the gas-phase dissociation TaMeCl2⁻ → TaMeCl⁻ + Cl / ωB97M-V//ωB97X-D3(BJ) (remark: not checked against measurements; a ground state's spin is unsure) / reaction energy for dissociation at 0 K: 4.97 eV
IrAl [#221], isolated 1.06 nm thick (110) slab, 5 atomic layers thick, top surface covered by an ordered fluorine overlayer at 7.9 atoms nm⁻² / RPBE on rescaled r2SCAN geometries (remark: not checked against measurements) / surface binding energy per adsorbed F atom with respect to ½ F2 (negative if favourable, not ZPE-corrected): -3.15 eV
amorphous 1:2:1 indium-gallium-zinc oxide, In atom (neighbours O at 2.08, 2.20, 2.23 and 2.31 Å; nearest metal Ga at 2.91 Å; 1.47 Å from the defect) with the most spin in its sphere at an O vacancy holding one H (charge 0; as H on metal; the missing O was bonded to 1 In and 2 Ga; nearest metals In at 1.5 Å, Ga at 1.8 Å, Zn at 2.3 Å, Ga at 2.8 Å and Zn at 3.7 Å) / LAK on r2SCAN geometries (remark: a learned potential made the glass; this form is never the stable one in HSE06) / atomic s spin population ρ_s in the PAW sphere: 0.107 electrons / p-orbital spin population in the atom's PAW sphere: 0.084 electrons / on-site d spin population (PAW sphere): 0.003 electrons
an extra In atom in amorphous Si4O5N2, charge +1, mean over cells / DFT (r2SCAN) (remark: a learned potential made the glass) / Bader charge of In in the initial state of the migration: 0.83 e / M_tot at the migration IS: 0 Bohr magnetons / In nearest-neighbor distance before migration: 2.51 angstrom / lattice strain energy of the amorphous network before the migration jump: 0.41 eV
InP(110) slab, initially bare, with F surface coverage of 4.1 atoms per square nanometre, in-plane supercell area: 1.47 nm2 / RPBE//r2SCAN+rVV10 (remark: a rebuilt layer, which a real surface needn't reach; r2SCAN+rVV10 missed its lab check on level shifts) / E_vac(modified) − E_vac(unmodified), each relative to the potential deep in the slab: 0.06 eV
the aqueous cleavage of the Si-Si bond of SiH(OH)-SiH2 in the ring SiH(OH)(SiH2)4 (a cluster model of amorphous silicon) by HF2⁻, 3 further explicit waters, etchant at 1 mol/L, associative path / ωB97M-V/SMD//B3LYP-D4 (remark: this method missed its lab check) / E_elec(PC) rel. to isolated reactants: -178.0 kJ mol⁻¹
AlN(10-10), with one NH2 on each top Al and one H on each top N, Al atom (in C2H5Al; bonded to C, and to 3 N of the surface) of the adsorbed product of the step N-H* + N-AlEt2* → (N)2AlEt* + C2H6 (earlier: AlEt3 monomer binds at N-H and loses Et as C2H6), coverage 1.08 per nm² / PBEsol ΔSCF on r2SCAN+rVV10 geometries (remark: its lab check passed, but had no case like this; its calibration, in a metal, may not carry over; the product may have lower forms) / Al 2p3/2 XPS binding energy referred to the vacuum level of the surface before adsorption and calibrated to a single measured peak: 77.29 eV
Ba-doped tetragonal (P42/nmc) HfO2 with Ba on 3.12% of cation sites and compensating vacancies on 1.56% of O sites, on a (111) polar-phase template at -2% epitaxial strain, in its own energetically favored orientation, one Hf31BaO63 quasirandom configuration / DFT (PBEsol) (remark: not checked against measurements; the tetragonal cell is distorted, and is tetragonal only on average) / shortest axis of the pseudocubic unit cell: 5.076 angstrom / intermediate pseudocubic lattice parameter: 5.089 angstrom / max(a_pc, b_pc, c_pc): 5.121 angstrom
gaseous Zr(vinyl)3, name: trivinylzirconium / ωB97M-V//ωB97X-D3(BJ) (remark: not checked against measurements) / ionization energy (adiabatic, cation rearranged): 5.68 eV
CH3NC surface species on C54-TiSi2(131) with Si and Ti in the outermost layer (axis lengths a < b < c) / optB88-vdW//rev-vdW-DF2 (remark: the same calculation in rev-vdW-DF2 missed its lab check) / ΔE_f (vs. CH4(g), NH3(g), H2(g)): 1.86 eV
hydroxylated m-ZrO2(-111) slab with 4.5 bridge-bonded OH per nm² of surface, surface Zr atom (bonded to 8 O; 1.9 Å below the adsorbate-free surface's top heavy atom) beside reacted B2H6 (rearranged), at a coverage of 0.75/nm² / r2SCAN ΔSCF on r2SCAN+rVV10 geometries (remark: its lab check passed, but had no case like this; other products may be lower; less sure for a transition metal in a compound) / Zr 3d5/2 CLS relative to the substrate component: 0.23 eV / initial-state contribution to the Zr 3d5/2 core-level shift relative to the substrate peak: 0.18 eV / relaxation contribution to the Zr 3d5/2 chemical shift with respect to the substrate peak: 0.05 eV
surface-hydroxylated m-HfO2(-111) (2.3 OH_t and 2.3 OH_br per nm²), Ta atom (bonded to 5 N, and to O of the surface) of intact adsorbed Ta(NMe2)5, at a coverage of 0.76/nm² / r2SCAN ΔSCF on r2SCAN+rVV10 geometries (remark: not checked against measurements; at best metastable, as a reacted form is lower; less sure for a transition metal in a compound) / core-level Ta 4f7/2 binding-energy shift (relative to Ta bonded to 5 N in gaseous Ta(NMe2)5): -0.20 eV / initial-state part of the Ta 4f7/2 shift (relative to Ta bonded to 5 N in gaseous Ta(NMe2)5): 0.75 eV / final-state (screening) part of the Ta 4f7/2 shift (relative to Ta bonded to 5 N in gaseous Ta(NMe2)5): -0.95 eV